Simulation summary

With r2SCAN, we obtain for SrAu3Al2 (Cmcm) a ρλ along the worst axis of 23.9 ×10⁻¹⁶ Ω m².
With r2SCAN, we obtain for CaIn5Pt (P4/mmm, tetragonal) a ρλ along the worst axis of 18.0 ×10⁻¹⁶ Ω m².
Calculations on Au3Ga2La (C2/m, monoclinic) with r2SCAN yield a ρλ along the worst axis of 30.3 ×10⁻¹⁶ Ω m².
With r2SCAN+rVV10, we obtain for BiNi2Te3 (P-3m1, trigonal) a ρλ along the worst axis of 23.1 ×10⁻¹⁶ Ω m².
With r2SCAN, we obtain for CoPd (Pmma, orthorhombic) a ρλ along the worst axis of 10.1 ×10⁻¹⁶ Ω m² and a charge-current spin polarization P_j of 52 %.
Calculations on Al5LaPd2 (Immm, orthorhombic) with r2SCAN yield a ρλ along the worst axis of 19.7 ×10⁻¹⁶ Ω m².
With r2SCAN+rVV10, we obtain for Ba2MgScSe5 (Cmc2_1, orthorhombic) a ρλ along the worst axis of 69.2 ×10⁻¹⁶ Ω m².
With r2SCAN, we obtain for AgAuSr2 (Pmc2_1, orthorhombic) a ρλ along the worst axis of 31.1 ×10⁻¹⁶ Ω m².